AgScTe$_2$ [P3m1] | r2SCAN+rVV10 | heat of formation: -0.9 eV/atom
Sc4Ir7Si6 [Im-3m], compare: elements | LDA | DFT-LDA atomic volume: 14.66 Å³ per atom | E$_f$ (LDA): -1.112 eV/atom